Q: What does HSE06 on r²SCAN geometries give for an O atom (bonded to 2 In and 1 Ga; 2.95 Å from the defect) at interstitial H (charge -1; as a hydroxyl; nearest metals Zn at 2.4 Å, In at 2.7 Å, In at 2.8 Å, Zn at 2.9 Å and In at 2.9 Å) in underdense amorphous InGaZnO4 of density 4.75 g/cm³ (remark: such values missed their lab check; a learned potential made the glass; metals trap two of the electrons, and in HSE06 such forms are almost never as stable as charge +1; includes a lasting rearrangement of the glass)?
A: The ¹⁷O quadrupole coupling C_Q (eQV_zz/h) is 5.50 MHz.